First-principles data

## orthorhombic TiSiO₄ (titanium orthosilicate) in Cmmm, (100) slab, 6.3 Å thick
DFT (r2SCAN) results
surface energy: 0.61 J/m2

## tetragonal SrTiO₃ (strontium titanate) in P4mm, neutral V_Sr defect, 40-atom cell, chemical potentials of the pure elements
PW91 results
remark: doubtful: it includes the strain energy of another functional's geometry
formation energy: 8.43 eV

## tetragonal LiGaS₂ (lithium thiogallate) in I-42d, Br_S defect, 1 out of 16
PBE+D3(BJ) results
remark: doubtful: it includes the strain energy of another functional's geometry
substitution energy: 1.56 eV

## (110) B1 yttrium nitride surface, 3.4 Å thick
DFT (LDA) results
electron affinity: 2.17 eV

## orthorhombic GeSi in Imm2
PET-OMat-S (machine-learned potential) results
volume: 21.9 Å³/atom

## monoclinic Ba₂GeS₂Se₂ in P2₁/m
DFT-PBEsol results
formation energy: -1.43 eV/atom

## Ag2Cr3Se5STe in P31m
rev-vdW-DF2 results
calculated band gap: 0.00 eV

## monoclinic Hf₂TiSe₆ (hafnium titanium selenide) in C2/m, neutral Ti_Hf defect, 27-atom cell, chemical potentials of the pure elements
optB88-vdW results
remark: doubtful: it includes the strain energy of another functional's geometry
formation energy: 0.77 eV